First-principles data

| crystal | space group | case | method | remark | result |
|---|---|---|---|---|---|
| NbW | Amm2 | - | DFT-LDA | doubtful | mean density of states in a window of roughly ±0.2 eV centred on E_F 0.636 states/eV per atom |
| PdAu₂Zn₂ | R3̄m | external pressure of 4.5 GPa | MS0 | - | mean density of states in a window of roughly ±0.2 eV centred on E_F 0.201 states/eV per atom |
| MoFe5 | C2/m | on the lattice of MoCr5 | r²SCAN | doubtful | mean density of states in a window of roughly ±0.2 eV centred on E_F 0.562 states/eV per atom; spin polarisation in the vicinity of the Fermi level 13.97 %; largest on-site spin moment 2.698 Bohr magnetons |
| ordered TaVGe₀.₅Si₀.₅ | P4mm | - | optPBE-vdW | - | mean density of states in a window of roughly ±0.2 eV centred on E_F 0.577 states/eV per atom |
| HfNbMo2 | Fm-3m | - | r²SCAN | - | mean density of states in a window of roughly ±0.2 eV centred on E_F 1.120 states/eV per atom; average Fermi velocity 5.441 10⁵ m/s; ħω_p (directional average) 8.063 eV; direction-averaged ρλ 5.159 10⁻¹⁶ Ω m² |
| Co₂SiGe₂ | P3̄m1 | - | GGA-PBEsol | - | mean density of states in a window of roughly ±0.2 eV centred on E_F 0.496 states/eV per atom; G_H 53.93 GPa; isotropic Young's modulus in the Voigt–Reuss–Hill (VRH) scheme 146.0 GPa; C11 224.9 GPa; C12 138.0 GPa; C13 130.8 GPa |
| Hf₂GaSb₃ | P4̄m2 | external pressure of 4.5 GPa | WC | - | mean density of states in a window of roughly ±0.2 eV centred on E_F 0.350 states/eV per atom |
| ScTaN₂ | P6₃/mmc | - | WC | - | mean density of states in a window of roughly ±0.2 eV centred on E_F 0.023 states/eV per atom |
| MgNi | P4/mmm | - | DFT-LDA | - | mean density of states in a window of roughly ±0.2 eV centred on E_F 0.344 states/eV per atom; average Fermi velocity 6.338 10⁵ m/s |
| Ti₂NbZn | Fm3̄m | - | r²SCAN | - | mean density of states in a window of roughly ±0.2 eV centred on E_F 0.985 states/eV per atom; average Fermi velocity 2.986 10⁵ m/s; ħω_p (directional average) 3.976 eV; direction-averaged ρλ 10.43 10⁻¹⁶ Ω m² |
| WCuAl | P3₁12 | - | AM05+SOC | - | mean density of states in a window of roughly ±0.2 eV centred on E_F 0.616 states/eV per atom |
| Mo3S5Se | Cm | - | SCAN+rVV10 | - | mean density of states in a window of roughly ±0.2 eV centred on E_F 0.410 states/eV per atom |
| Ca2PSb2 | Immm | - | WC | - | mean density of states in a window of roughly ±0.2 eV centred on E_F 0.267 states/eV per atom |
| NiCuTe | F4̄3m | - | HSE | - | mean density of states in a window of roughly ±0.2 eV centred on E_F 0.392 states/eV per atom; average Fermi velocity 7.974 10⁵ m/s |
| CaNi2Si | R-3m | - | DFT-LDA | - | mean density of states in a window of roughly ±0.2 eV centred on E_F 0.579 states/eV per atom; average Fermi velocity 5.325 10⁵ m/s |
| Sc₃C₂ | P3̄m1 | external pressure of 5 GPa | DFT-LDA | - | mean density of states in a window of roughly ±0.2 eV centred on E_F 0.761 states/eV per atom |